Formula & Symmetry & Method & Crystallographic density D_x [g/cm³] & Energy of cohesion [eV/atom] \\
\hline
K3V5O14 & P31m & r2SCAN & 2.98 & 5.50 \\